{"formula": "monoclinic SrCa₅O₆", "sg": "C2/m", "case": "-1.5% equibiaxial strain in (001), other strain components zero", "xc": "r2SCAN", "ΔE vs. the undeformed cell [meV per atom]": 5.686, "mean in-plane normal stress in the tension-positive convention [GPa]": -4.365}